W-site-doped 2H-WS2 (P63/mmc) with an atomic ratio Os/(W + Os) of 4.17% (7.7×10²⁰ cm⁻³), bulk layered crystal, periodic array of neutral dopants, at the undoped r2SCAN+rVV10 lattice, site symmetry mm2; r2SCAN+rVV10 (remark: not checked against measurements); mean nearest-neighbor distance of Os 2.386 Å; shortest nearest-neighbor distance of Os 2.325 Å; longest nearest-neighbor distance of Os 2.416 Å; displacement of Os from the lattice site 0.29 Å; mean nearest-neighbor distance of the replaced atom in the undoped host 2.409 Å; mean linear lattice strain if the cell were freed 0.037 %
Mo-site-doped 2H-MoS2 (P63/mmc) with an atomic ratio Os/(Mo + Os) of 4.17% (7.7×10²⁰ cm⁻³), bulk layered crystal, periodic array of neutral dopants, at the undoped r2SCAN+rVV10 lattice, site symmetry mm2; r2SCAN+rVV10 (remark: not checked against measurements); mean nearest-neighbor distance of Os 2.379 Å; shortest nearest-neighbor distance of Os 2.322 Å; longest nearest-neighbor distance of Os 2.407 Å; displacement of Os from the lattice site 0.27 Å; mean nearest-neighbor distance of the replaced atom in the undoped host 2.405 Å; mean linear lattice strain if the cell were freed 0.033 %